Computed values

Ta3Nb2TiC6 in P1, neutral C vacancy (site 5 of 6), 24-atom cell | r²SCAN | average outward displacement of the defect's nearest neighbors 0.049 Å | maximum change in position of a host atom 0.068 Å
Ca4IrO6 in #167, F replacing O, 1 of 24 replaced | r²SCAN | energy of substitution -1.2 eV
PdAg3 in #59 | optB86b-vdW | DOS within ~0.2 eV of EF 0.261 states/eV per atom
wurtzite GaAs, Mo replacing Ga, 1 of 18 replaced | r2SCAN+rVV10 (remark: doubtful: it includes the strain energy of another functional's geometry) | energy of substitution 2.9 eV
CuFeSb in #160 | GGA-PBEsol | DOS within ~0.2 eV of EF 0.664 states/eV per atom | spin polarization near EF -19.42 % | VRH shear modulus G 41.52 GPa | Young's modulus (Voigt–Reuss–Hill average) 110.6 GPa | elastic stiffness coefficient c11 171.7 GPa | elastic stiffness coefficient c12 97.15 GPa
SnGe6Si in Cm, neutral Ge vacancy (site 1 of 12), 32-atom cell | GFN1-xTB (tight binding) | DOS within ~0.4 eV of EF 0.284 states/eV per atom
TiCuSb (001) in #139, 13.4 Å thick film | HSE06 (remark: doubtful: it includes the strain energy of another functional's geometry) | γ_surf 0.9 J/m²
LaAuSi in P63/mmc, neutral Si vacancy, 24-atom cell | r²SCAN | average outward displacement of the defect's nearest neighbors 0.097 Å | maximum change in position of a host atom 0.097 Å
Sn2Si3C2Ge3 in C2, Pb substituting for Sn, 1 in 6 | LDA (remark: doubtful: it includes the strain energy of another functional's geometry) | energy of substitution 0.7 eV
spinel Ni2GeO4, Al replacing Ni, 1 of 8 replaced | GGA-PBEsol | computed largest spacing between adjacent energy levels near the Fermi level 0.509 eV | computed E_gap (HOMO-LUMO) 0.000 eV
MoVS4 in C2/m, sheet, 1 layer | r2SCAN+D3(BJ) | cleavage energy Ecl 0.5 J/m²
WRh3Al2 in P4/mmm, (110) surface, 12.1 Å film | vdW-DF-cx | WF 4.6 eV
Zr2AuC in #194, neutral vacancy on the C sublattice, 32-atom supercell, elemental reference states | MACE-MPA-0 (machine-learned potential) | E_f 2.4 eV
Sc5PtAu4 in P4/mmm | r²SCAN | formation energy per atom -1.0 eV/atom
MoN in P3m1, In substituting for Mo, 1 in 18 | HSE06 | energy of substitution 2.4 eV
SrRuGe3 (11-20) in #194, 12.3 Å thick film | HSE12 | WF 4.1 eV
CdSe (100) in #59, 8.6 Å thick film | LDA | computed smallest direct gap 1.277 eV [expt.: bulk CdSe (α, P63mc): band gap = 1.74 eV (298 K)]
BaPdSi (001) in #198, 13.3 Å thick film | MS-B86bl | WF 2.7 eV
Ba3IrO7 (100) in #127, 7.8 Å thick film | HSE06 | net magnetization 0.1 μB per atom
Zr2TiNb2N5 in #107, C replacing N (next to 2 Nb and 4 Zr), 1 of 25 replaced | GAM (remark: doubtful: it includes the strain energy of another functional's geometry) | energy of substitution 1.1 eV
CaCuO2 in P4/mmm, Rh substituting for Cu, 1 in 8 | r2SCAN+D3(BJ) | energy of substitution 0.6 eV
Ti5Ru6As (001) in #71, 6.4 Å thick film | r²SCAN | average nearest-neighbor distance ⟨dNN⟩ 2.568 Å | distance between the top and bottom atomic planes of the slab 4.409 Å | minimum distance between any two atoms 2.521 Å
CsIBr2 in #166 | rev-vdW-DF2 (remark: doubtful: it includes the strain energy of another functional's geometry) | formation energy per atom -1.3 eV/atom
Hf2PtSe3Te3 in #8, freestanding sheet, 2 monolayers | HSE12s (remark: doubtful: this k-mesh is coarse for a metal) | electron affinity χ 4.3 eV